| Crystal | Space group | Method | Formation enthalpy [eV per atom] |
|---|---|---|---|
| Li$_2$Zn$_3$GeP$_4$ | No. 111 | r²SCANh | -0.47 |
| Zr2CCl2 | P-3m1 | r²SCAN+D4 | -1.78 |
| matlockite-type BaHCl | - | r²SCAN+rVV10 | -1.91 |
| LiAg$_2$SbS$_4$ | No. 31 | r²SCAN | -0.45 |
| Nb$_2$Ge | No. 70 | r²SCAN | -0.41 |
| Sc5Hf3N8 | R-3m | r²SCAN | -2.15 |
| ScZr$_4$AlSi$_2$N | No. 12 | GGA-PBEsol | -1.02 |
| MgP$_2$N$_4$ | No. 122 | r²SCAN | -0.65 |
| Ag$_3$ZrTeI$_5$ | No. 8 | r²SCAN+rVV10 | -0.53 |
| Zr$_4$Mo$_3$Re$_3$Tc$_2$ | No. 123 | r²SCAN | -0.23 |
| CdV$_2$O$_4$ | No. 88 | r²SCAN+U | -2.20 |
| CdIn$_2$SiO$_6$ | No. 36 | r²SCAN | -2.04 |
| Fe$_3$Ni | No. 123 | r²SCAN | -0.02 |
| Tl$_2$Cu$_2$SiSe$_4$ | No. 72 | HSE | -0.46 |
| Bi$_3$NbO$_7$ | No. 20 | HSE | -1.66 |
| CsYCd$_2$Te$_4$ | No. 12 | r²SCAN+rVV10 | -1.06 |